Simulation summary

Formula; Case; Functional; Remark; Result
polar orthorhombic (Pca21) HfO2 with Sr on 3.12% of the cation sites and compensating vacancies on 1.56% of the O sites; biaxially strained (+1%) (111) film, single Hf31SrO63 SQS, coherent polarization reversal through the tetragonal structure; HSE06 on r²SCAN+rVV10 geometries; the tetragonal structure is distorted; calculated energy band gap (at the transition state) 5.8 eV
zinc blende Al0.67Sc0.33N with Ga on 16.7% of the cation sites; stress-free, one quasi-random Al24Sc16Ga8N48 cell; r2SCAN; the same calculation in HSE06 missed its lab check; calculated energy band gap (counting any defect levels) 3.3 eV
cubic rocksalt (B1) GaN with zinc and niobium substituting 25% and 12.5% of the cations, respectively; zero stress, one Ga30Zn12Nb6N48 special quasirandom structure (SQS); r²SCAN+rVV10; the same calculation in HSE06 missed its lab check; calculated energy band gap (counting any defect levels) 1.4 eV
polar orthorhombic (Pca21) HfO2; biaxial strain -1% in the (111) film plane, domain-wall-free switching along the path that swaps polar and spacer layers; HSE06 on r²SCAN+rVV10 geometries; another path to the same state is lower; calculated energy band gap (at the transition state) 6.5 eV
wurtzite ZnO co-doped with Na (25% of cation sites) and Ga (25% of cation sites); zero stress, one Zn24Na12Ga12O48 special quasirandom structure (SQS); HSE06; this method missed its lab check; calculated energy band gap (counting any defect levels) 1.6 eV
TiO2 with a rutile-type crystal structure; (111) film at 50% of the full misfit strain on WO2, space group C2/c; DD-PBE0 on r²SCAN+rVV10 geometries; not checked against measurements; calculated energy band gap 3.2 eV
wurtzite GaN co-doped with Zn (8.33% of cation sites) and Hf (8.33% of cation sites); (0001) film, -2% epitaxial strain, one Ga40Zn4Hf4N48 SQS supercell; r²SCAN+rVV10; the same calculation in HSE06 missed its lab check; calculated energy band gap (counting any defect levels) 2.0 eV
wurtzite ZnO with Mg on 33.3% of the cation sites; (0001) film at -1% biaxial strain, one quasi-random Zn32Mg16O48 cell; LDA; the same calculation in HSE06 missed its lab check; calculated energy band gap (counting any defect levels) 1.6 eV
the 180° domain wall on (31-40) in wurtzite CdSe; an IDB* with a kink every 3½ cells, whose step moves those kinks; HSE06 on r²SCAN+rVV10 geometries; "not checked against measurements; small changes of the gap are unreliable"; "calculated energy band gap (of a single domain, on the supercell's k-mesh) 1.5 eV; calculated energy band gap (with the walls, on the supercell's k-mesh) 1.6 eV; valence band maximum relative to that of a single domain 0.00 eV; ΔE_CBM (vs. single domain) 0.03 eV"
sphalerite-type GaN with Yb occupying 4.17% of the cation sublattice; zero stress, one Ga46Yb2N48 special quasirandom structure (SQS); r2SCAN; "the same calculation in HSE06 missed its lab check; 4f levels left out"; calculated energy band gap (counting any defect levels) 2.2 eV
antipolar orthorhombic (Pbca) Hf0.5Zr0.5O2 with La on 6.25% of the cation sites and compensating vacancies on 1.56% of the O sites; clamped to the polar phase's (111) plane at 0% biaxial strain, in its own lowest orientation, one quasi-random Hf15Zr15La2O63 cell; LDA; not checked against measurements; calculated energy band gap (counting any defect levels) 3.6 eV
Ti-substituted Hf0.5Zr0.5O2 (monoclinic, P21/c) with a Ti cation fraction of 6.25%; Hf15Zr15Ti2O64 SQS supercell, one configuration, matched to the polar phase's (001) plane at -2% biaxial strain, own lowest-energy orientation; HSE06 on r²SCAN+rVV10 geometries; not checked against measurements; calculated energy band gap (counting any defect levels) 4.8 eV
TiO2:Nd,F (α-PbO2 structure, 1 Nd_Ti and 1 F_O per cell of 8 f.u.); lowest-energy configuration found, zero stress, space group P1; HSE06 on r²SCAN+rVV10 geometries; "not checked against measurements; the α-PbO2-type cell is partly reconstructed; the α-PbO2-type cell's phonons weren't tested; 4f levels left out"; calculated energy band gap 4.2 eV
wurtzite AlN with B on 8.33% of the cation sites; (0001) film at 0% biaxial strain, one quasi-random Al44B4N48 cell; HSE06 on r²SCAN+rVV10 geometries; this method missed its lab check; calculated energy band gap (counting any defect levels) 5.7 eV
antipolar Pbca phase of Hf0.5Zr0.5O2 with 6.25% Ge substitution on the cation sublattice; Hf15Zr15Ge2O64 SQS supercell, one configuration, matched to the polar phase's (111) plane at -1% biaxial strain, own lowest-energy orientation; HSE06 on r²SCAN+rVV10 geometries; not checked against measurements; calculated energy band gap (counting any defect levels) 5.2 eV
Si-substituted HfO2 (monoclinic, P21/c) with a Si cation fraction of 6.25%; zero stress, one Hf30Si2O64 special quasirandom structure (SQS); PBEsol; not checked against measurements; calculated energy band gap (counting any defect levels) 4.0 eV
rock-salt MgO supercell with 1 of its 16 Mg atoms replaced by Be; epitaxial (001) film at -2% misfit strain, monoclinic Cm; HSE06 on r²SCAN+rVV10 geometries; not checked against measurements; calculated energy band gap 6.8 eV
zinc blende Al0.83Sc0.17N with O on 12.5% of the anion sites and compensating vacancies on 4.17% of the cation sites; stress-free, one quasi-random Al38Sc8N42O6 cell; LDA; the same calculation in HSE06 missed its lab check; calculated energy band gap (counting any defect levels) 2.8 eV
layered hexagonal (held flat) GaN with Ca on 12.5% of the cation sites and Ti on 12.5% of the cation sites; stress-free, one quasi-random Ga36Ca6Ti6N48 cell; HSE06 on r²SCAN+rVV10 geometries; this method missed its lab check; calculated energy band gap (counting any defect levels) 2.5 eV
Ca-doped monoclinic Hf0.5Zr0.5O2 (P21/c) with 3.12% of cation sites doped, charge-compensating O vacancies on 1.56% of O sites and uncompensated O vacancies on a further 1.56%; zero stress, one Zr16Hf15CaO62 special quasirandom structure (SQS); LDA; not checked against measurements; calculated energy band gap (counting any defect levels) 1.5 eV
Ca-substituted perovskite BaTiO3 (4 Ca on Ba sites per 8 formula units); one quasi-random cell, stress-free, space group Pmm2; HSE06 on r²SCAN+rVV10 geometries; not checked against measurements; calculated energy band gap 3.5 eV
MgO/BeO superlattice (rock salt, (111) orientation); (m, n) = (3, 1) cation layers, stress σ = 0, space group C2/m; PBEsol; "not checked against measurements; the rock-salt cell is probably only metastable"; calculated energy band gap 4.5 eV
polar orthorhombic (Pca21) Hf0.5Zr0.5O2 with Ga on 12.5% of the cation sites and compensating vacancies on 3.12% of the O sites; (001) film, 0% epitaxial strain, one Hf14Zr14Ga4O62 SQS supercell; HSE06 on r²SCAN+rVV10 geometries; not checked against measurements; calculated energy band gap (counting any defect levels) 5.4 eV
Er-substituted Pbca HfO2 (antipolar orthorhombic), Er/(all cations) = 18.8%, compensating O vacancy site fraction = 4.69%; zero stress, one Hf26Er6O61 special quasirandom structure (SQS); HSE06 on r²SCAN+rVV10 geometries; "not checked against measurements; a more distorted form of the stress-free antipolar phase is lower; 4f levels left out"; calculated energy band gap (counting any defect levels) 5.6 eV